DFT results

According to HSE06-D3(BJ)//r2SCAN+rVV10 with a ωB97M-V cluster correction, the reaction Mg-O-H* + Ti(OMe)4 → Mg-O-Ti(OMe)3* + MeOH (next cycle's ligand exchange; following O-H* + MgCp2 → O-Mg(C5H5)* + CpH and then O-Mg(C5H5)* + H2O → O-Mg(OH)* + CpH; the grafted Mg is bonded to two O and one OH of the surface) on low-cristobalite SiO2(101) carrying 4.9 single (Q³) SiOH groups per 100 Å² (slab area 1.63 nm² per cell) (remark: r2SCAN+rVV10 missed its lab check on barriers; the starting surface has a lower form) has an Ea (from the adsorbed state) of 0.93 eV, a transition-state energy relative to the separated reactants of -1.17 eV, a reverse activation barrier Ea,r with respect to the adsorbed products of 0.58 eV and an overall Ea (max. rise from any state to a later state, incl. desorption) of 1.19 eV.